We ran r²SCAN+rVV10 on Ag₂MgGeSe₄ in I4̄, tetragonal and found that its electrons per atom (filled shells, Ag 4d) is 9.9, its band centre from the valence band top (filled shells, Ag 4d) is -3.15 eV, its electrons per atom (filled shells, Ge 4s) is 1.3, its band centre from the valence band top (filled shells, Ge 4s) is -9.81 eV, its electrons per atom (filled shells, Ge 4p) is 2.2 and its electrons per atom (filled shells, Se 4p) is 4.8.

We ran r²SCAN shifted to the HSE06 gap+SOC on Rb2OsF8 in Imm2 and found that its refractive index at long wavelengths is 1.56, its electronic permittivity is 2.44, its refractive index at 589 nm is 1.58, its birefringence at long wavelengths is 0.040, its birefringence at 589 nm is 0.042 and its Abbe number is 46.

We ran r2SCAN on Rb2OsO2F4 in C2/m and found that its quadrupole coupling size (O) is 4.69 MHz, its highest NQR line (O) is 1.41 MHz, its field gradient Vzz (F) is 16.1 ×10²¹ V/m² and its field gradient's asymmetry (F) is 0.19.

We ran r²SCAN+rVV10 on CaAcBiTe in R3m, rhombohedral and found that its mean electron effective mass is 0.30 m_e.

We ran r²SCAN+rVV10 on LiIn₂PaTe₄ in P2/m, monoclinic and found that its reflectance (450 nm) is 43 %, its reflectance (550 nm) is 41 %, its reflectance (633 nm) is 41 % and its reflectance (650 nm) is 40 %.

When Y₂RuGa₆ in P3̄m1, trigonal is calculated with r2SCAN, the reflectance (450 nm) is 55 %, the reflectance (550 nm) is 54 %, the reflectance (633 nm) is 54 % and the reflectance (650 nm) is 54 %.

We ran r2SCAN on RbLuMo₂O₈ in P3̄m1, trigonal and found that its nearest neighbours (Mo–O) is 1.72 Å, its nearest neighbours (Lu–O) is 2.19 Å and its nearest neighbours (Rb–O) is 3.03 Å.

When SrSn₃I₈ in R3̄m, rhombohedral is calculated with r²SCAN+rVV10, the electrons per atom (filled shells, Sn 5s) is 2.0, the band centre from the valence band top (filled shells, Sn 5s) is -5.35 eV, the electrons per atom (filled shells, Sn 5p) is 1.7, the electrons per atom (filled shells, I 5p) is 5.3 and the band centre from the valence band top (filled shells, I 5p) is -2.00 eV.

When CoNiSn6 in C2/m is calculated with r2SCAN, the bulk modulus is 79 GPa.

When half-Heusler HfRhAs is calculated with r2SCAN, the theoretical least direct gap is 0.70 eV and the theoretical band gap with spin-orbit coupling is 0.69 eV.

We ran r²SCAN+rVV10 on KLi3Th2Se6 in C2/m and found that its distance to the next valence band is 0.00 eV.

We ran r2SCAN on ZrPdGa in Pnma, orthorhombic and found that its resistivity times mean free path along worst axis is 85.5 ×10⁻¹⁶ Ω m².